At the effective-mass theory with HSE06 parameters and dopant level level, GaP:Mg ([Mg] = 5×10¹⁶ cm⁻³, ε = +0.28%) shows a binding energy of 47.0 meV and a rms radius of 2.45 nm.
At the VASP (PBEsol) level, Si with 1×10¹⁵ cm⁻³ Ga at +0.4% strain shows a binding energy of 41.7 meV, a rms radius of 2.59 nm and a freeze-out temperature of 78.2 K.
According to VASP (r2SCAN), GaAs at strain ε = +0.48% (Ge content 2×10¹³ cm⁻³) has a binding energy of 26.0 meV, a rms radius of 3.69 nm and a freeze-out temperature of 36.5 K.